| Crystal | Symmetry | Case | observed | Method | Remark | Result |
|---|---|---|---|---|---|---|
| YCI | C2/m, monoclinic | freestanding sheet, 2-layer | - | r²SCAN+D3(BJ) | - | work function φ 4.4 eV |
| In5GaAs5P | Pm, monoclinic | - | - | LDA | - | excess enthalpy over a mechanical mixture of Pm In5GaP6 and Pm In5GaAs6 0.756 meV atom⁻¹ |
| Ga4AlAs2Sb3 | R3m | neutral As vacancy (next to 1 Al and 3 Ga), 30-atom cell | - | PBE | doubtful | near-Fermi-level density of states (DOS, window half-width ≈ 0.4 eV) 0.155 states/eV per atom |
| rock-salt lead(II) selenide (110) surface | Fm-3m, cubic | 8.8-Å-thick slab | PbSe (Fm-3m): electron affinity = 4.2 eV | rSCAN | - | electron affinity 3.6 eV |